DFT results

monoclinic KTaS5 (potassium tantalum sulfide) in P2_1/c, arsenic substitutional on sulfur (As_S), Wyckoff site 4e at 0.45, 0.08, 0.05, growth conditions giving the lowest defect formation energy; r²SCAN with HSE06 band edges; formation energy with Fermi level in mid gap: 1.79 eV
trigonal lanthanum oxyselenide in P-3m1, oxygen on the selenium site (O_Se), under the most favorable growth conditions for the defect; r²SCAN with HSE06 band edges (remark: further charges may be stable); formation energy with Fermi level at valence band top (charge 0): 0.72 eV
indium gallium zinc oxide, N_i migration, ordered crystalline, charge state -1; HSE06 (remark: this method missed its lab check); migration barrier (along [0 1 0]): 1.32 eV
3R-molybdenum(IV) telluride in R3m, vacancy on the tellurium sublattice (V_Te), Wyckoff site 3a, (x, y, z) = (0, 0, 0.25), atomic chemical potentials minimizing the defect formation energy; r²SCAN+rVV10 with HSE06 band edges (remark: further charges may be stable); formation energy with Fermi level at valence band top (charge +2): 2.95 eV; formation energy with Fermi level at valence band top (charge +1): 2.58 eV; formation energy with Fermi level at valence band top (charge 0): 2.40 eV; formation energy with Fermi level at valence band top (charge -1): 3.22 eV; formation energy with Fermi level at valence band top (charge -2): 4.50 eV; formation energy with Fermi level at valence band top (charge -3): 6.10 eV